Calculated properties

1. monoclinic C₁₇H₁₆BrNO [#4]: r²SCAN+rVV10 enthalpy of formation -0.1 eV atom⁻¹
2. tetragonal MgPd₄Zn₂Ga [#123]: DFT-r2SCAN enthalpy of formation -0.6 eV atom⁻¹